Simulation summary

formula	symmetry	case	method	remark	highest Γ-point phonon frequency [cm-1]
Sr2Ca2Mg2AsP3	Cm	+0.75% shear strain between [001] and [010]	MACE-MPA-0 (machine-learned potential)	without LO-TO splitting	311
Y3NbO7	Cmcm	-	r²SCAN+D3(BJ)-ATM	without LO-TO splitting	908
CuAsS2	Pnma	-	DFT-PBEsol	without LO-TO splitting	360
Cd3SeC3	P-6m2	-	HISS	without LO-TO splitting	1543
Sn4AsSbBr2	P2/m	on the lattice of Pb4AsSbBr2	DFT-PBEsol	without LO-TO splitting	135
TaPd2	Cmcm	+0.8% biaxial strain parallel to (001)	DFT-PBEsol	without LO-TO splitting	211
Zr2TiAu	P4/mmm	biaxially strained by +1.6% in the (100) plane, cell otherwise fixed	DFT-PBEsol	without LO-TO splitting	227
Ga2Al2PSb2As	C2	-	PET-OMAD-S (machine-learned potential)	without LO-TO splitting	396
HgZn3Se3Te	P3m1	-	DFT-PBEsol	without LO-TO splitting	221
Rb2TaSI5	I4mm	keeping the Rb2TaSBr5 lattice	rev-vdW-DF2	without LO-TO splitting	474
GaAl2As2Sb	Imm2	+3.6% biaxial strain in the (010) plane	DFT-r2SCAN	without LO-TO splitting	334
strontium metatantalate	C2/m	-	DFT-r2SCAN	without LO-TO splitting	859
ScPt2In	Cmcm	-	SevenNet-0 (machine-learned potential)	without LO-TO splitting	211
SrCaGe2Se4	P2/m	biaxially strained by +2.4% in the (001) plane, cell otherwise fixed	DFT-r2SCAN	without LO-TO splitting	194
NbV2C2	R-3m	-	DFT-r2SCAN	without LO-TO splitting	625
Sc2Ru4BCSi2	Amm2	-	DFT-HSE06	without LO-TO splitting	635